Calculated properties

Formula & Space group & System & Functional & Remark & Result \\
\hline
SiHI2 adsorbed at 2.9 PF3 nm⁻² precoverage on the Ni-terminated δ-Ni2Si(100) surface (axes b<a<c) & - & 1.05 nm² of surface per periodic cell & r2SCAN+rVV10//rev-vdW-DF2 & the same calculation in rev-vdW-DF2 missed its lab check on clean surfaces; the layer rearranges into a higher form than its reference, and a lower one may exist & ΔE_form with HI, SiH4 and H2 gases as the energy reference -3.74 eV \\
gas-phase protolysis Ru(Me-amd)2(CO)2 + CH3OH → Ru(Me-amd)(CH3O)(CO)2 + HMe-amd & - & HMe-amd: N,N'-dimethylacetamidine, Me-amd: N,N'-dimethylacetamidinate & transition-state theory with Eckart tunneling on PBE0-D3(BJ)//ωB97X-D3(BJ) & the same calculation in ωB97M-V missed its lab check on rates & log10(k_∞/cm³ molecule⁻¹ s⁻¹) at 100 °C -23.1; log10(k_∞/cm³ molecule⁻¹ s⁻¹) at 200 °C -19.7; log10(k_∞/cm³ molecule⁻¹ s⁻¹) at 300 °C -18.3; log10(k_∞/cm³ molecule⁻¹ s⁻¹) at 400 °C -17.7 \\
clean Ta(110) surface & - & W atom (in ClW; bonded to Cl, and to 4 Ta of the surface) of reacted WCl5 (split into ClW (on Ta) and 4 × Cl (on Ta)), surface coverage 0.81 nm⁻² & PBEsol ΔSCF on r2SCAN+rVV10 geometries & its lab check passed, but had no case like this; its calibration, in a metal, may not carry over; other products may be lower; less sure for a transition metal in a compound & W 4f7/2 BE (vs. E_F, one-point calibration to experiment) 30.57 eV \\
clean Si(001)-2x1 with its in-plane lattice constant changed by +1.5% & - & reaction Bi (second layer) + Si (top layer) → Bi (top layer) + Si (second layer) (direct exchange between the top two layers; the two bonded atoms swap places directly, with no adatom or vacancy to help), cell cross-section 2.44 nm² parallel to the surface & rev-vdW-DF2//r2SCAN+rVV10 & not checked against measurements; a bare dimer is flat rather than buckled in some state; on this stretched face a flat dimer may be lower & ΔE‡ (from an intermediate) 0.81 eV; reverse barrier height E_b,rev 1.79 eV \\
Se_N at a two-Si-backed N dangling-bond site near the interface of Si3N4 with the polar faces of Al0.25Ga0.75N & - & 1.8 Å into amorphous Si3N4 from interface 2 (N face, (000-1), of Al0.25Ga0.75N) & HISS & one site in one model; the same calculation in HSE06 missed its lab check & +1/0 trap level above the Al0.25Ga0.75N valence band edge 1.68 eV \\
amorphous 4:1:1 indium-gallium-zinc oxide & - & In atom (neighbours O at 2.09, 2.17, 2.18, 2.20, 2.24 and 2.30 Å; nearest metal Ga at 3.13 Å), no defects, quench #5 & LAK ΔSCF on r2SCAN geometries & not checked against measurements; a learned potential made the glass & In 3d core-level binding energy shift relative to the In average in the defect-free film 0.09 eV \\
HfZrO4 & Pc & Mg on Hf's site next to W on Hf's site, polar orthorhombic phase, Hf and Zr in alternate (001) planes, charge -1, spin 1/2, about C1 symmetry, nucleus: O with 1 W at 1.95 Å, 1 Zr at 2.21 Å and 1 Hf at 2.24 Å, 1.95 Å from the atom with the most spin & HSE06 & - & ¹⁷O A-tensor eigenvalue of smallest magnitude 7.85 MHz; intermediate-magnitude principal value of the ¹⁷O hyperfine tensor 10.1 MHz; ¹⁷O principal hyperfine coupling constant (largest in magnitude) -17.9 MHz; core-polarization contribution to the ¹⁷O isotropic hyperfine coupling constant 4.85 MHz \\
alpha-alumina & R-3c & Mg-Mg pair (Mg_{Al}–Mg_{Al}), charge 0, spin 1, about Ci symmetry, nucleus: Mg with 6 O at 1.90 to 2.25 Å, part of the defect, 2.01 Å from the atom with the most spin, mean of 2 alike & HSE06 & the isotropic part lacks core polarization & ²⁵Mg HFC principal component A_ii (smallest in magnitude) 2.05 MHz; magnesium-25 hyperfine interaction along the principal axis of second-strongest coupling 2.21 MHz; largest-magnitude ²⁵Mg A-tensor eigenvalue 2.81 MHz \\
HfSiO4 & I41/amd & F on O's site next to Ti on Hf's site, in its lowest form at each charge & HSE06 & not checked against measurements & defect relaxation volume in charge state +1 at E_F = E_VBM -5.6 Å3; defect relaxation volume in charge state +1 at E_F = E_CBM -1.7 Å3; strain derivative of the defect formation energy, dE_f/dε, for biaxial tension in the (001) plane, q = +1, E_F at the VBM 146 meV/%; lowest slope of formation energy vs. tensile strain among defect orientations, uniaxial stress along [100], charge +1, Fermi level at the valence band maximum 38 meV/%; max. dE_f/dε over orientations (uniaxial stress ∥ [100], tensile ε > 0, q = +1, E_F = E_VBM) 101 meV/% \\
argutite (germanium dioxide) & - & As atom occupying a Ge lattice site, overall spin moment 1 μB when the defect charge is 0, 0 μB when it is -1 & HSE06 & one charge is never the lowest (negative U); from an extrapolated curve; such barriers missed their lab check, and real ones can be far lower & Marcus barrier for conduction-band electron capture by the 0 charge state 0.12 eV; Marcus activation energy for hole capture by the defect in charge state -1 1.25 eV \\
adsorbed SiH3N(CH3)2 splitting into adsorbed N(CH3)2 and adsorbed SiH3 on the Si-terminated (10-12) facet of TaSi2, precovered with 7.9 CH3 nm⁻² & - & 1.53 nm² of surface per periodic cell & optB88-vdW//rev-vdW-DF2 & the same calculation in rev-vdW-DF2 missed its lab check on clean surfaces' barriers; the layer has a lower arrangement that the search missed; the saddle has no imaginary mode on a rigid slab; the surface itself rearranges; the layer rearranges into a higher form than its reference, and a lower one may exist & apparent activation energy relative to the gas-phase reactant 0.97 eV \\
rhombohedral Bi3SbTe6 & R-3m & interstitial Cu, alloy with an ordered atomic arrangement & HSE06 & a lower state may be missing; this method missed its lab check & max. stable charge state q 1 e; q_min (lowest stable charge state) 0.00 e \\
fourth transition state in the aqueous cleavage of the Si-O bond of Si(NH2)2(OH)-OSiH3 (a cluster model of silicon oxynitride) by water (helped by NH3) & - & 3 further explicit waters, etchant at 1 mol/L, associative path; at this point: 2 H transfers & B3LYP-D4/C-PCM & - & Si-O bond distance (bond to the leaving group) 1.659 angstrom; magnitude of the imaginary frequency ν‡ 1006 cm⁻¹ \\
elementary step Al(C2H5)2(ads) + CuI(ads) → Al(C2H5)2I(ads) + Cu(ads) on θ-CuAl2(101) (Al/Cu termination) & - & - & r2SCAN+rVV10//rev-vdW-DF2 & this method puts whole depositions too far uphill; a bond is so stretched that an adsorbate may be little more than its pieces & reaction energy with each species adsorbed separately -0.21 eV \\
amorphous Ga-Zn-O with Ga:Zn = 5:1 & - & O atom (neighbours Ga at 1.86 Å (which has 5 O), Ga at 1.87 Å (5 O), Ga at 2.06 Å (5 O), Zn at 2.43 Å (5 O)), no defects, quench #5 & LAK ΔSCF on r2SCAN geometries & not checked against measurements; a learned potential made the glass & O 1s core-level binding energy shift relative to the O average in the defect-free film -0.28 eV \\
the gas-phase protolysis Al(CH3CH(CH3)O)(CH3)(OH) + H2O → Al(CH3CH(CH3)O)(OH)2 + CH4 & - & - & ωB97M-V//ωB97X-D3(BJ) & - & transmission coefficient κ (Eckart tunneling, highest TS, 100 °C) 1.2; transmission coefficient κ (Eckart tunneling, highest TS, 200 °C) 1.1; transmission coefficient κ (Eckart tunneling, highest TS, 300 °C) 1.1; transmission coefficient κ (Eckart tunneling, highest TS, 400 °C) 1 \\